Calculated properties

Compound & Case & Functional & Remark & ²⁹Si a_iso [MHz] & Anisotropic HF interaction constant b for ²⁹Si (defined by A∥ = a + 2b) [MHz] \\
\hline
Si (silicon) & native Si interstitial, charge +1, spin 1/2, about C3v symmetry, nucleus: Si with 4 Si at 2.35 to 2.36 Å, 5.68 Å from the atom with the most spin, mean of 3 alike & r2SCAN on HSE06 geometries & this charge is never the stable one; the isotropic part lacks core polarization & -19.8 & -0.18 \\
alpha-quartz silica & defect pair of an Al atom occupying a Si lattice site and F at an interstitial site, charge +1, spin 1/2, about C1 symmetry, nucleus: Si with 4 O at 1.60 to 1.62 Å, 3.63 Å from the atom with the most spin & HSE06 & a lower, rearranged state exists; HSE06, which gave the structure, may spread the hole too far; the isotropic part lacks core polarization & 11.2 & -0.49 \\